P_Si–H complex near the SiO2/Si(001) interface (model 3), distance from interface 1 into the Si: 0.3 Å / HSE06 (remark: one site in one model; the passivant doesn't stay bonded at the defect; not checked against measurements) / H binding energy for a Fermi level at the top of the Si valence band, measured from interstitial H lying 8.3 Å into the Si (positive means bound) 1.45 eV / H binding energy referenced to an interstitial site 8.3 Å inside the Si (Fermi level at the center of the Si bandgap, positive if favorable) 2.57 eV / energy cost of moving the bound H to an interstitial site 8.3 Å into the Si when the Fermi level lies at the Si conduction band minimum (CBM) 2.92 eV